{"formula": "YCsSe₂", "sg": "R3̄m", "xc": "r2SCAN+rVV10", "calculated density [g/cm^3]": 4.93, "ΔE vs. competing phases [meV/atom]": -88, "E_coh [eV atom⁻¹]": 4.68}